Crystal & Space group & Case & Theory & Remark & CBM effective mass [mₑ] \\
\hline
Mg$_2$SnSiN$_4$ & I-4 & biaxially strained by +1% in the (001) plane & PBE+D3 & - & 0.26 \\
CaGa$_2$ZrO$_6$ & R32 & - & GGA-PBEsol & - & 0.81 \\
MgGeTi2O6 & R3 & - & GGA-PBEsol & - & 2.23 \\
Pb$_3$ZnS$_2$Se$_2$ & I4/mmm & - & GGA-PBE & doubtful: the gap is so narrow that the bands may be inverted & 0.24 \\